Relaxed structures from a DFT study of these cases:
- a Si dangling bond (backed by two N and one O) with P in place of the Si near the interface of Si2N2O on Si(001)
- a Si dangling bond (backed by two N and one O) near the interface of Si2N2O on Si(001)

They can include metastable forms and reference structures, such as a clean host or a free molecule. Learned potentials proposed many of the starting structures, and made any amorphous part.

A periodic cell (H7N50O25PSi160, charge +1, net moment 1 μB), relaxed in HSE06:
243
Lattice="11.5491 0 0 0 11.5491 0 -0.0578 0.2343 28.0609" pbc="T T T"
O 7.296 7.523 0.077
N 11.34 0.199 0.169
N 3.512 3.33 0.348
Si 9.511 3.905 0.734
Si 6.557 11.522 0.684
Si 5.826 7.722 0.811
Si 1.39 0.323 0.902
Si 5.103 3.716 0.924
Si 1.337 7.773 0.923
Si 9.716 0.098 0.99
Si 10.454 7.813 1.009
Si 2.093 4.011 1.146
Si 5.824 1.837 2.118
Si 5.536 5.768 2.135
Si 9.607 5.872 2.084
Si 5.953 9.687 2.105
Si 1.892 9.807 2.053
Si 9.54 2.061 2.258
Si 9.751 9.683 2.266
Si 1.677 2.08 2.416
Si 1.906 5.977 2.36
Si 7.607 5.842 3.415
Si 3.891 9.771 3.388
Si 3.813 1.923 3.486
Si 7.633 2.002 3.596
Si 11.459 5.78 3.597
Si 7.777 9.627 3.575
Si 0.086 9.751 3.627
Si 3.812 5.945 3.683
Si 11.367 2.048 3.751
Si 7.693 0.042 4.912
Si 3.823 0.056 4.892
Si 3.829 3.893 4.86
Si 7.655 3.963 4.879
Si 7.671 7.71 4.909
Si 11.527 7.767 4.919
Si 3.859 7.907 4.917
Si 11.51 0.081 5.018
Si 11.472 3.956 5.051
Si 5.736 3.946 6.244
Si 1.922 0.08 6.301
Si 5.753 0.068 6.258
Si 9.573 0.053 6.335
Si 1.927 3.905 6.267
Si 9.527 3.952 6.326
Si 1.918 7.792 6.273
Si 5.761 7.807 6.3
Si 9.594 7.753 6.294
Si 1.917 2.007 7.65
Si 5.755 2.018 7.606
Si 1.936 5.833 7.612
Si 5.73 5.846 7.636
Si 9.57 2.008 7.657
Si 9.58 5.847 7.689
Si 1.894 9.704 7.656
Si 5.757 9.729 7.663
Si 9.57 9.68 7.681
Si 3.842 2.029 8.991
Si 7.651 2.012 9.011
Si 11.521 2.01 8.988
Si 0.006 5.804 8.979
Si 3.819 5.822 9.014
Si 7.644 5.837 9.027
Si 3.824 9.719 9.018
Si 11.523 9.694 9.017
Si 7.653 9.724 9.053
Si 0.001 7.725 10.319
Si 3.821 7.759 10.33
Si 3.832 0.131 10.361
Si 7.655 0.122 10.404
Si 11.525 0.1 10.355
Si -0.01 3.903 10.395
Si 3.813 3.908 10.415
Si 7.657 3.905 10.412
Si 7.64 7.768 10.358
Si 9.611 7.729 11.634
Si 9.61 0.107 11.723
Si 1.907 0.167 11.715
Si 5.716 7.73 11.707
Si 1.913 7.759 11.691
Si 5.722 0.131 11.768
Si 1.889 3.899 11.812
Si 5.729 3.883 11.789
Si 9.609 3.894 11.761
Si 1.903 9.744 12.947
Si 9.624 9.656 12.944
Si 5.692 9.681 12.985
Si 5.742 5.819 13.109
Si 1.918 5.871 13.112
Si 9.572 5.86 13.056
Si 9.654 1.981 13.175
Si 1.885 1.995 13.257
Si 5.717 2.011 13.251
Si 7.666 9.547 14.2
Si 3.768 9.697 14.336
Si 0.001 9.823 14.275
Si 11.491 5.988 14.388
Si 7.73 1.94 14.522
Si 3.848 5.798 14.505
Si 7.671 5.779 14.461
Si 3.786 1.982 14.703
Si 11.515 2.033 14.688
Si 7.658 11.369 15.594
Si 3.771 7.801 15.715
Si 7.593 7.752 15.722
Si -0.024 7.996 15.665
Si -0.001 4.182 15.845
Si 7.813 3.892 15.893
Si 3.795 11.438 15.908
Si 11.439 11.486 15.94
Si 3.808 3.996 16.08
Si 9.549 8.225 16.899
Si 5.845 10.683 16.892
Si 1.852 7.856 17.08
Si 5.647 8.168 17.052
Si 5.898 3.66 17.227
Si 9.367 11.116 17.163
Si 9.727 4.42 17.303
Si 1.8 4.627 17.322
Si 1.831 11.095 17.258
O 9.306 0.994 18.017
N 1.692 6.29 18.03
N 1.91 9.436 17.987
N 9.1 9.587 18.049
N 6.093 2.186 18.268
H 10.043 3.358 18.28
Si 9.762 6.58 18.442
O 5.319 7.25 18.421
O 1.501 3.486 18.49
N 1.942 0.638 18.622
N 6.308 4.678 18.63
Si 6.164 0.489 18.721
N 8.261 7.152 19.089
Si 1.736 2.193 19.422
Si 5.5 5.966 19.413
Si 8.859 1.449 19.492
Si 6.649 3.252 19.509
Si 8.299 8.846 19.462
N 11.022 7.037 19.629
N 4.866 11.207 19.612
Si 3.327 0.335 19.709
Si 1.111 6.535 19.671
Si 1.661 9.446 19.682
N 7.503 0.472 19.878
H 7.912 6.671 19.91
O 6.819 9.376 19.949
N 3.376 2.038 19.978
N 8.252 3.006 19.976
N 4.111 5.121 20.003
O 0.093 9.651 20.048
N 2.107 7.898 20.341
O 10.123 1.157 20.466
N 2.537 10.61 20.626
Si 4.127 3.403 20.665
Si 10.842 8.39 20.694
O 5.716 3.112 20.849
N 1.341 5.3 20.787
O 6.25 6.48 20.823
Si 5.523 10.019 20.753
N 0.817 2.467 20.946
N 9.231 8.793 20.928
Si 2.998 5.454 21.24
N 4.722 8.606 21.463
Si 7.505 0.338 21.59
Si 10.857 2.049 21.605
Si 8.446 3.251 21.686
O 10.057 3.473 21.809
Si 1.345 3.884 21.787
Si 3.088 8.096 21.775
N 3.062 3.867 21.885
N 6.039 11.135 21.997
H 7.71 4.426 22.133
Si 5.909 7.443 22.105
O -0.039 8.156 22.171
Si 2.442 10.784 22.283
N 8.717 10.972 22.341
N 8.053 1.76 22.498
N 3.061 6.572 22.515
Si 8.675 9.292 22.46
N 7.178 8.45 22.744
O 3.633 11.68 22.783
O 1.112 11.352 22.942
N 2.564 9.228 23.005
Si 5.163 0.322 23.235
N 10.78 1.387 23.228
Si 9.147 0.704 23.413
N 5.155 2.033 23.389
H 6.034 2.531 23.43
N 0.804 4.25 23.436
N 5.387 6.375 23.465
Si 11.034 8.048 23.702
H 6.858 8.695 23.679
Si 0.827 1.057 23.932
O 7.956 6.044 23.883
N 9.72 9.12 23.903
N 2.193 2.12 23.974
Si 3.783 5.973 23.988
N 10.526 6.485 23.981
Si 3.869 2.605 24.315
Si 11.314 5.077 24.425
N 3.483 4.324 24.462
P 2.029 9.329 24.523
Si 6.53 5.949 24.615
Si 1.881 3.677 24.68
N 0.876 8.194 24.794
N 5.458 11.366 24.826
Si 9.201 5.917 24.863
N 8.532 11.566 24.909
N 9.884 4.341 25.041
H 5.604 10.41 25.101
O 6.561 4.46 25.241
Si 9.193 10.03 25.275
N 3.221 6.858 25.386
O 0.632 0.544 25.463
O 3.143 9.402 25.636
O 6.422 7.102 25.764
N 0.709 5.504 25.859
Si 1.533 6.95 25.886
N 4.135 2.065 25.97
Si 5.444 0.984 26.08
N 6.889 1.956 26.148
O 8.048 9.177 26.062
N 9.844 1.713 26.304
N 1.625 3.209 26.337
O 8.894 6.675 26.266
O 10.396 10.45 26.289
Si 8.286 0.982 26.378
Si 11.003 0.425 26.548
Si 9.787 3.405 26.465
Si 6.898 3.615 26.613
Si 7.676 7.704 26.597
Si 3.48 8.038 26.62
Si 2.948 2.419 27.154
Si 0.812 4.394 27.272
N 8.396 3.854 27.374
N 1.959 7.7 27.376
O 5.472 11.668 27.464
O 5.81 4.228 27.592
O 4.691 8.252 27.618
N 10.803 3.978 27.707
H 9.994 8.192 27.658
O 2.417 1.002 27.799
N 8.16 0.3 28.008

A periodic cell (H7N50O25PSi160), relaxed in HSE06:
243
Lattice="11.5491 0 0 0 11.5491 0 -0.0578 0.2343 28.0609" pbc="T T T"
O 7.314 7.506 0.081
N 11.336 0.213 0.165
N 3.509 3.328 0.361
Si 9.511 3.909 0.724
Si 6.552 11.512 0.68
Si 5.84 7.693 0.81
Si 1.385 0.328 0.895
Si 5.101 3.709 0.928
Si 1.354 7.768 0.89
Si 9.714 0.101 0.98
Si 10.469 7.811 1.003
Si 2.086 4.018 1.139
Si 1.891 9.803 2.039
Si 5.821 1.828 2.12
Si 5.551 5.753 2.146
Si 9.615 5.873 2.082
Si 5.956 9.67 2.096
Si 9.538 2.063 2.252
Si 9.756 9.683 2.257
Si 1.675 2.085 2.411
Si 1.912 5.984 2.354
Si 7.619 5.835 3.421
Si 3.892 9.767 3.377
Si 3.809 1.921 3.485
Si 7.634 2 3.594
Si 11.467 5.781 3.594
Si 7.781 9.625 3.567
Si 0.091 9.75 3.619
Si 11.366 2.047 3.746
Si 3.816 5.942 3.68
Si 3.824 0.052 4.886
Si 3.831 3.891 4.859
Si 7.662 3.958 4.883
Si 7.676 7.71 4.907
Si 11.529 7.768 4.916
Si 3.861 7.905 4.912
Si 7.696 11.588 4.909
Si 11.512 0.08 5.013
Si 11.474 3.956 5.047
Si 5.739 3.945 6.243
Si 1.923 0.078 6.297
Si 5.755 0.067 6.254
Si 1.928 3.904 6.266
Si 9.533 3.95 6.328
Si 1.92 7.792 6.27
Si 5.764 7.808 6.296
Si 9.598 7.754 6.293
Si 9.576 11.601 6.332
Si 1.919 2.006 7.649
Si 5.757 2.017 7.605
Si 1.938 5.833 7.61
Si 5.732 5.847 7.635
Si 9.574 2.006 7.658
Si 9.583 5.847 7.689
Si 1.895 9.704 7.655
Si 5.759 9.729 7.661
Si 9.573 9.68 7.682
Si 3.844 2.029 8.991
Si 7.653 2.012 9.011
Si 11.524 2.009 8.99
Si 0.008 5.805 8.98
Si 3.82 5.822 9.013
Si 7.646 5.838 9.027
Si 3.827 9.72 9.018
Si 11.525 9.695 9.018
Si 7.655 9.725 9.053
Si 0.003 7.726 10.321
Si 3.823 7.76 10.33
Si -0.022 0.1 10.358
Si 3.834 0.131 10.363
Si 7.657 0.123 10.405
Si -0.008 3.903 10.396
Si 3.814 3.909 10.416
Si 7.659 3.905 10.413
Si 7.642 7.769 10.359
Si 9.612 7.731 11.636
Si 9.612 0.109 11.726
Si 1.909 0.168 11.719
Si 5.717 7.731 11.708
Si 1.915 7.761 11.693
Si 5.724 0.132 11.771
Si 1.891 3.9 11.815
Si 5.73 3.884 11.791
Si 9.61 3.895 11.763
Si 9.625 9.658 12.947
Si 1.905 9.745 12.951
Si 5.693 9.682 12.988
Si 5.743 5.82 13.112
Si 1.92 5.873 13.115
Si 9.573 5.861 13.059
Si 9.655 1.982 13.179
Si 1.886 1.996 13.261
Si 5.717 2.012 13.255
Si 7.667 9.549 14.204
Si 3.77 9.698 14.34
Si 0.001 9.825 14.28
Si 11.492 5.991 14.391
Si 7.73 1.942 14.527
Si 3.85 5.799 14.509
Si 7.672 5.781 14.464
Si 3.786 1.982 14.709
Si 11.515 2.036 14.694
Si 7.657 11.37 15.597
Si 3.771 7.802 15.72
Si 7.594 7.755 15.726
Si -0.024 7.997 15.67
Si 7.812 3.895 15.898
Si -0.001 4.188 15.85
Si 3.794 11.436 15.915
Si 11.44 11.486 15.947
Si 3.807 3.999 16.085
Si 9.548 8.226 16.906
Si 5.845 10.685 16.899
Si 1.851 7.857 17.088
Si 5.648 8.17 17.058
Si 5.897 3.66 17.235
Si 9.364 11.117 17.17
Si 9.726 4.427 17.309
Si 1.798 4.634 17.331
Si 1.829 11.092 17.272
O 9.299 0.996 18.017
N 1.69 6.294 18.033
N 1.911 9.432 17.989
N 9.096 9.588 18.049
N 6.092 2.186 18.268
H 10.041 3.357 18.276
O 5.322 7.247 18.418
O 1.501 3.484 18.484
Si 9.766 6.585 18.454
N 1.939 0.641 18.622
N 6.307 4.679 18.632
Si 6.162 0.488 18.733
N 8.26 7.154 19.087
Si 1.733 2.195 19.429
Si 5.499 5.968 19.423
Si 8.857 1.449 19.498
Si 6.646 3.251 19.514
Si 8.294 8.848 19.474
N 11.022 7.037 19.633
N 4.868 11.209 19.612
Si 3.324 0.331 19.719
Si 1.116 6.544 19.686
Si 1.67 9.436 19.694
N 7.503 0.471 19.881
H 7.904 6.674 19.907
O 6.81 9.377 19.938
N 3.375 2.04 19.973
N 8.248 3.006 19.974
N 4.109 5.124 20.002
O 0.095 9.643 20.037
N 2.11 7.892 20.353
O 10.126 1.159 20.461
N 2.553 10.597 20.615
Si 4.12 3.406 20.665
Si 10.844 8.391 20.706
O 5.711 3.111 20.848
N 1.343 5.303 20.788
O 6.256 6.483 20.825
Si 5.513 10.01 20.764
N 0.808 2.483 20.937
N 9.23 8.794 20.931
Si 3 5.466 21.248
N 4.716 8.6 21.472
Si 7.501 0.33 21.597
Si 10.855 2.051 21.608
Si 8.443 3.249 21.688
O 10.051 3.477 21.799
Si 1.344 3.889 21.79
Si 3.063 8.12 21.835
N 3.06 3.87 21.88
N 6.035 11.132 21.998
H 7.702 4.423 22.131
Si 5.902 7.447 22.112
O -0.046 8.154 22.172
Si 2.427 10.77 22.285
N 8.717 10.97 22.345
N 8.047 1.758 22.494
N 3.063 6.568 22.527
Si 8.687 9.287 22.475
N 7.174 8.464 22.741
O 1.086 11.474 22.769
O 3.627 11.688 22.755
N 2.525 9.245 23.022
Si 5.145 0.312 23.237
N 10.761 1.408 23.233
Si 9.148 0.707 23.413
N 5.169 2.022 23.398
H 6.043 2.525 23.413
N 0.804 4.246 23.437
N 5.39 6.372 23.465
H 6.801 8.796 23.63
Si 11.086 8.054 23.731
Si 0.832 1.055 23.902
O 7.957 6.043 23.875
N 9.738 9.12 23.907
N 2.203 2.118 23.972
Si 3.785 5.968 24.001
N 10.532 6.488 23.968
Si 3.872 2.599 24.311
N 3.493 4.31 24.447
Si 11.322 5.087 24.429
Si 6.534 5.959 24.614
P 1.976 9.543 24.611
Si 1.889 3.673 24.676
Si 9.209 5.926 24.848
N 0.905 8.185 24.794
N 5.427 11.351 24.832
N 8.535 11.565 24.909
N 9.885 4.345 25.035
H 5.252 10.406 25.137
O 6.561 4.47 25.247
Si 9.211 10.03 25.274
N 3.238 6.793 25.417
O 0.601 0.637 25.452
O 3.254 9.345 25.647
Si 1.54 6.968 25.846
O 6.434 7.113 25.762
N 0.707 5.511 25.86
N 4.136 2.073 25.977
Si 5.433 0.979 26.075
N 6.881 1.952 26.144
O 8.079 9.182 26.088
N 9.82 1.724 26.322
N 1.634 3.221 26.341
O 8.902 6.673 26.258
O 10.407 10.471 26.289
Si 8.276 0.978 26.373
Si 10.996 0.45 26.537
Si 9.781 3.417 26.458
Si 6.893 3.614 26.609
Si 7.691 7.707 26.595
Si 3.502 8.015 26.6
Si 2.947 2.425 27.151
Si 0.812 4.41 27.257
N 8.389 3.862 27.375
N 1.969 7.688 27.367
O 5.46 11.673 27.469
O 5.808 4.217 27.599
N 10.802 3.984 27.702
O 4.693 8.181 27.651
H 9.993 8.186 27.657
O 2.417 1.009 27.804
N 8.152 0.296 28.01

A periodic cell (H7N50O25PSi160, charge -1, net moment 1 μB), relaxed in HSE06:
243
Lattice="11.5491 0 0 0 11.5491 0 -0.0578 0.2343 28.0609" pbc="T T T"
O 7.286 7.442 0.07
N 11.343 0.2 0.158
N 3.533 3.34 0.383
Si 9.536 3.915 0.721
Si 6.552 11.479 0.688
Si 1.408 7.827 0.834
Si 1.394 0.349 0.882
Si 5.832 7.441 0.866
Si 9.717 0.092 0.969
Si 5.133 3.664 0.976
Si 10.508 7.807 0.988
Si 2.113 4.056 1.136
Si 5.922 9.561 2.003
Si 1.9 9.828 2.039
Si 9.666 5.868 2.093
Si 5.839 1.775 2.158
Si 9.55 2.057 2.246
Si 9.756 9.667 2.243
Si 5.677 5.626 2.302
Si 1.979 6.035 2.319
Si 1.686 2.11 2.398
Si 3.909 9.75 3.358
Si 3.812 1.912 3.495
Si 7.719 5.771 3.509
Si 7.749 9.58 3.512
Si 7.658 1.98 3.61
Si 11.536 5.788 3.576
Si 0.093 9.752 3.607
Si 11.38 2.046 3.739
Si 3.85 5.92 3.7
Si 3.836 3.876 4.877
Si 7.719 3.907 4.941
Si 7.7 7.699 4.912
Si 0 7.769 4.908
Si 3.877 7.897 4.909
Si 7.699 11.544 4.883
Si 3.831 11.58 4.878
Si 11.518 0.075 5.006
Si 11.504 3.957 5.038
Si 5.764 0.056 6.243
Si 5.757 3.933 6.248
Si 1.93 0.062 6.291
Si 1.939 3.888 6.279
Si 1.935 7.786 6.267
Si 5.779 7.801 6.294
Si 9.62 7.751 6.293
Si 9.578 11.581 6.319
Si 9.585 3.927 6.358
Si 5.765 2.003 7.602
Si 1.942 5.827 7.609
Si 5.74 5.84 7.633
Si 1.924 1.986 7.651
Si 9.593 1.977 7.665
Si 9.596 5.844 7.691
Si 1.902 9.694 7.654
Si 5.768 9.723 7.657
Si 9.587 9.673 7.684
Si -0.015 1.987 8.999
Si 3.85 2.02 8.988
Si 7.661 2.006 9.006
Si 0.016 5.803 8.984
Si 3.825 5.819 9.01
Si 7.652 5.835 9.024
Si -0.014 9.689 9.023
Si 3.833 9.716 9.014
Si 7.662 9.722 9.048
Si 0.004 7.723 10.325
Si 3.823 7.757 10.327
Si -0.016 0.089 10.369
Si 3.834 0.126 10.361
Si 7.659 0.12 10.402
Si -0.009 3.896 10.392
Si 3.813 3.904 10.409
Si 7.658 3.902 10.407
Si 7.641 7.767 10.355
Si 9.609 7.732 11.634
Si 9.609 0.107 11.725
Si 1.912 0.166 11.723
Si 5.716 7.732 11.704
Si 1.916 7.762 11.694
Si 5.723 0.133 11.766
Si 1.889 3.899 11.81
Si 5.727 3.885 11.784
Si 9.607 3.894 11.758
Si 9.615 9.659 12.946
Si 1.899 9.746 12.953
Si 5.685 9.685 12.982
Si 5.733 5.821 13.106
Si 1.912 5.873 13.112
Si 9.564 5.862 13.053
Si 5.708 2.015 13.248
Si 9.646 1.984 13.174
Si 1.88 1.999 13.26
Si 7.655 9.556 14.2
Si 3.763 9.706 14.338
Si -0.01 9.833 14.276
Si 11.48 5.997 14.385
Si 7.719 1.948 14.52
Si 3.84 5.806 14.507
Si 7.66 5.785 14.458
Si 3.779 1.99 14.706
Si 11.503 2.043 14.686
Si 7.637 11.379 15.593
Si 3.752 7.812 15.714
Si 7.572 7.761 15.717
Si 11.504 8.006 15.662
Si -0.019 4.194 15.843
Si 7.793 3.899 15.892
Si 3.781 11.446 15.911
Si 11.418 11.498 15.939
Si 3.791 4.008 16.084
Si 9.522 8.238 16.893
Si 5.829 10.696 16.903
Si 1.827 7.873 17.08
Si 5.627 8.179 17.05
Si 5.879 3.668 17.234
Si 9.341 11.129 17.166
Si 9.704 4.436 17.298
Si 1.776 4.648 17.324
Si 1.807 11.116 17.26
O 9.275 0.999 18.025
N 1.661 6.307 18.015
N 1.881 9.455 17.97
N 9.065 9.599 18.033
N 6.074 2.196 18.263
H 10.02 3.368 18.266
Si 9.731 6.597 18.438
O 5.294 7.248 18.398
O 1.472 3.507 18.48
N 1.918 0.677 18.597
N 6.292 4.69 18.624
Si 6.14 0.501 18.741
N 8.224 7.171 19.066
Si 1.706 2.221 19.431
Si 5.474 5.976 19.414
Si 8.836 1.454 19.508
Si 6.629 3.263 19.51
Si 8.251 8.866 19.46
N 10.986 7.045 19.608
N 4.841 11.232 19.614
Si 3.297 0.354 19.704
Si 1.085 6.558 19.673
Si 1.633 9.457 19.677
N 7.475 0.486 19.89
H 7.865 6.692 19.886
O 6.768 9.399 19.919
N 3.349 2.06 19.966
N 8.231 3.016 19.968
N 4.085 5.13 19.985
O 0.053 9.652 20.01
N 2.079 7.906 20.309
O 10.112 1.176 20.462
N 2.505 10.634 20.585
Si 4.098 3.419 20.664
Si 10.795 8.403 20.679
O 5.69 3.125 20.84
N 1.322 5.321 20.776
O 6.227 6.506 20.806
Si 5.484 10.033 20.776
N 0.786 2.51 20.941
N 9.184 8.818 20.909
Si 2.981 5.481 21.236
N 4.679 8.619 21.459
Si 7.463 0.353 21.612
Si 10.835 2.072 21.614
Si 8.421 3.267 21.686
O 10.029 3.497 21.793
Si 1.322 3.918 21.802
Si 3.022 8.133 21.794
N 3.039 3.89 21.873
N 6.004 11.148 22.015
H 7.673 4.441 22.106
Si 5.866 7.459 22.107
O 11.436 8.14 22.137
Si 2.38 10.78 22.261
N 8.692 10.992 22.335
N 8.029 1.779 22.497
N 3.051 6.592 22.498
Si 8.64 9.308 22.462
N 7.134 8.479 22.729
O 1.069 11.511 22.78
O 3.601 11.643 22.774
N 2.393 9.237 22.92
N 10.743 1.434 23.239
Si 5.106 0.287 23.295
Si 9.132 0.719 23.415
N 5.137 2.015 23.382
H 6.025 2.496 23.392
N 0.803 4.297 23.448
N 5.377 6.369 23.438
H 6.759 8.802 23.622
Si 11.003 8.041 23.692
Si 0.826 1.095 23.907
O 7.929 5.984 23.856
N 10.474 6.472 23.929
N 9.677 9.121 23.883
N 2.195 2.16 23.973
Si 3.768 6.032 23.998
Si 3.875 2.64 24.312
N 3.492 4.361 24.438
Si 11.34 5.148 24.462
Si 6.508 5.951 24.603
P 1.949 9.431 24.561
Si 1.896 3.721 24.675
N 0.782 8.191 24.745
Si 9.181 5.898 24.836
N 5.374 11.341 24.887
N 8.527 11.569 24.907
N 9.92 4.351 25.056
O 6.525 4.477 25.277
Si 9.189 10.025 25.272
H 5.056 10.435 25.325
O 0.617 0.62 25.443
N 3.245 6.938 25.359
O 6.418 7.116 25.727
Si 1.58 7.105 25.836
N 0.738 5.61 25.877
N 4.146 2.134 25.973
Si 5.424 1.007 26.078
N 6.897 1.966 26.12
O 8.091 9.178 26.119
O 8.868 6.667 26.232
N 9.834 1.717 26.322
N 1.647 3.279 26.342
O 10.406 10.466 26.266
Si 8.277 0.983 26.37
O 4.464 9.324 26.38
Si 11.004 0.435 26.527
Si 9.813 3.412 26.466
Si 6.908 3.614 26.622
Si 7.653 7.702 26.583
Si 3.737 8.002 26.708
Si 2.958 2.467 27.15
Si 0.831 4.482 27.25
N 2.014 7.876 27.307
N 8.417 3.858 27.376
O 5.429 0.276 27.531
N 10.834 3.993 27.708
O 5.857 4.188 27.664
H 9.992 8.144 27.653
O 2.406 1.052 27.786
N 8.153 0.294 28.007
O 4.529 7.271 27.968

A periodic cell (H7N50O25PSi160, charge +2), relaxed in HSE06:
243
Lattice="11.5491 0 0 0 11.5491 0 -0.0578 0.2343 28.0609" pbc="T T T"
O 7.316 7.504 0.083
N 11.338 0.214 0.169
N 3.506 3.327 0.368
Si 9.511 3.91 0.714
Si 6.561 11.511 0.671
Si 5.843 7.691 0.801
Si 1.386 0.328 0.891
Si 5.095 3.702 0.93
Si 1.358 7.766 0.883
Si 9.719 0.102 0.974
Si 10.469 7.813 1.004
Si 2.082 4.021 1.132
Si 1.894 9.799 2.047
Si 5.819 1.822 2.136
Si 9.617 5.871 2.087
Si 5.956 9.668 2.102
Si 5.559 5.752 2.152
Si 9.541 2.068 2.258
Si 9.761 9.682 2.264
Si 1.683 2.089 2.419
Si 1.914 5.985 2.357
Si 7.623 5.831 3.422
Si 3.895 9.767 3.377
Si 3.812 1.912 3.493
Si 7.639 1.994 3.598
Si 11.468 5.782 3.595
Si 7.782 9.626 3.566
Si 0.096 9.75 3.622
Si 11.372 2.042 3.749
Si 3.82 5.937 3.679
Si 3.831 0.045 4.9
Si 3.831 3.889 4.872
Si 7.662 3.958 4.892
Si 7.681 7.707 4.909
Si 11.532 7.765 4.924
Si 3.862 7.902 4.916
Si 7.7 11.583 4.919
Si 11.519 0.077 5.025
Si 11.48 3.958 5.056
Si 1.931 0.073 6.305
Si 5.761 0.064 6.262
Si 1.932 3.896 6.276
Si 5.743 3.937 6.25
Si 9.536 3.941 6.33
Si 1.924 7.788 6.272
Si 5.769 7.805 6.293
Si 9.6 7.754 6.294
Si 9.58 11.598 6.338
Si 5.759 2.011 7.616
Si 1.938 5.834 7.618
Si 5.735 5.847 7.637
Si 1.922 1.997 7.66
Si 9.579 2.001 7.666
Si 9.587 5.848 7.689
Si 1.901 9.697 7.661
Si 5.764 9.722 7.664
Si 9.578 9.677 7.685
Si 3.851 2.023 8.999
Si 7.657 2.008 9.016
Si 11.528 2.004 8.994
Si 0.008 5.797 8.981
Si 3.827 5.815 9.015
Si 7.649 5.828 9.026
Si 3.833 9.716 9.018
Si 11.529 9.691 9.019
Si 7.661 9.72 9.052
Si 0.005 7.724 10.316
Si 3.827 7.758 10.329
Si -0.019 0.094 10.358
Si 3.836 0.12 10.364
Si 7.661 0.115 10.406
Si -0.007 3.899 10.395
Si 3.814 3.903 10.416
Si 7.661 3.903 10.414
Si 7.649 7.766 10.355
Si 9.617 7.72 11.636
Si 9.617 0.103 11.726
Si 1.913 0.166 11.716
Si 5.726 7.72 11.707
Si 1.917 7.754 11.687
Si 5.729 0.127 11.772
Si 1.891 3.896 11.811
Si 5.733 3.878 11.792
Si 9.615 3.888 11.761
Si 1.905 9.74 12.937
Si 9.626 9.65 12.941
Si 5.697 9.675 12.985
Si 5.747 5.814 13.109
Si 1.921 5.867 13.107
Si 9.573 5.853 13.055
Si 5.716 2.003 13.25
Si 9.654 1.979 13.173
Si 1.887 1.994 13.253
Si 7.676 9.534 14.211
Si 3.765 9.691 14.336
Si 0.008 9.823 14.28
Si 11.496 5.986 14.389
Si 7.732 1.937 14.526
Si 3.847 5.796 14.506
Si 7.676 5.768 14.466
Si -0.031 2.036 14.691
Si 3.783 1.981 14.708
Si 7.646 11.366 15.588
Si 7.588 7.739 15.73
Si 3.768 7.796 15.712
Si -0.033 7.992 15.662
Si -0.004 4.183 15.845
Si 7.811 3.886 15.899
Si 3.794 11.433 15.904
Si 11.435 11.49 15.933
Si 3.807 3.996 16.079
Si 9.547 8.222 16.908
Si 5.84 10.68 16.902
Si 1.847 7.853 17.094
Si 5.641 8.162 17.061
Si 5.894 3.653 17.242
Si 9.36 11.113 17.176
Si 9.727 4.423 17.311
Si 1.798 4.636 17.337
Si 1.822 11.087 17.278
O 9.292 0.992 18.009
N 1.687 6.295 18.029
N 1.902 9.428 17.981
N 9.09 9.584 18.038
N 6.094 2.182 18.262
H 10.055 3.35 18.269
O 5.316 7.239 18.411
O 1.503 3.48 18.476
Si 9.767 6.58 18.463
N 1.937 0.639 18.615
N 6.306 4.676 18.627
Si 6.162 0.488 18.739
N 8.257 7.154 19.078
Si 1.732 2.193 19.43
Si 5.495 5.962 19.425
Si 8.858 1.445 19.498
Si 6.649 3.248 19.514
Si 8.289 8.844 19.478
N 11.021 7.033 19.631
N 4.866 11.202 19.604
Si 3.324 0.328 19.719
Si 1.116 6.543 19.695
Si 1.666 9.434 19.698
N 7.505 0.466 19.877
H 7.894 6.671 19.894
O 6.804 9.376 19.923
N 3.376 2.036 19.964
N 8.253 3.005 19.966
N 4.107 5.117 19.997
O 0.088 9.639 20.023
N 2.109 7.89 20.35
O 10.131 1.153 20.451
N 2.55 10.596 20.61
Si 4.121 3.4 20.664
Si 10.842 8.391 20.707
O 5.712 3.104 20.843
N 1.345 5.297 20.785
O 6.258 6.48 20.819
Si 5.512 10.005 20.763
N 0.81 2.479 20.932
N 9.227 8.791 20.928
Si 3.002 5.459 21.249
N 4.715 8.594 21.467
Si 7.502 0.327 21.596
Si 10.857 2.044 21.604
Si 8.448 3.25 21.684
O 10.057 3.473 21.791
Si 1.343 3.883 21.789
Si 3.065 8.116 21.836
N 3.061 3.863 21.878
N 6.035 11.13 21.993
H 7.706 4.425 22.123
Si 5.903 7.442 22.111
O -0.045 8.157 22.17
Si 2.428 10.768 22.283
N 8.718 10.967 22.343
N 8.052 1.757 22.487
N 3.063 6.564 22.525
Si 8.685 9.285 22.476
N 7.171 8.466 22.736
O 3.629 11.688 22.746
O 1.086 11.471 22.766
N 2.528 9.243 23.02
Si 5.146 0.309 23.234
N 10.764 1.405 23.231
Si 9.152 0.706 23.408
N 5.174 2.018 23.399
H 6.048 2.524 23.406
N 0.805 4.243 23.435
N 5.39 6.37 23.464
H 6.784 8.817 23.611
Si 11.088 8.055 23.729
Si 0.835 1.051 23.899
O 7.956 6.043 23.878
N 9.739 9.118 23.908
N 2.207 2.114 23.972
Si 3.785 5.966 23.999
N 10.533 6.488 23.965
Si 3.876 2.598 24.307
N 3.494 4.308 24.446
Si 11.322 5.087 24.424
Si 6.533 5.961 24.615
P 1.979 9.545 24.61
Si 1.892 3.669 24.67
Si 9.211 5.929 24.847
N 0.906 8.187 24.793
N 5.428 11.347 24.831
N 8.54 11.564 24.908
N 9.885 4.346 25.035
H 5.239 10.404 25.135
O 6.556 4.473 25.256
Si 9.213 10.027 25.275
N 3.238 6.79 25.417
O 0.604 0.636 25.452
O 3.257 9.345 25.65
Si 1.539 6.97 25.842
O 6.432 7.116 25.765
N 0.703 5.514 25.86
N 4.14 2.074 25.978
Si 5.434 0.978 26.07
N 6.884 1.949 26.147
O 8.082 9.186 26.097
N 9.824 1.724 26.33
N 1.635 3.221 26.34
O 8.904 6.675 26.26
O 10.405 10.471 26.299
Si 8.28 0.977 26.364
Si 10.998 0.449 26.531
Si 9.783 3.418 26.454
Si 6.895 3.612 26.607
Si 7.692 7.707 26.591
Si 3.505 8.014 26.596
Si 2.948 2.425 27.144
Si 0.81 4.413 27.247
N 8.391 3.861 27.376
N 1.97 7.687 27.368
O 5.462 11.678 27.473
O 5.814 4.202 27.613
N 10.805 3.982 27.706
O 4.689 8.179 27.659
H 9.99 8.185 27.661
O 2.422 1.014 27.813
N 8.157 0.298 28.017
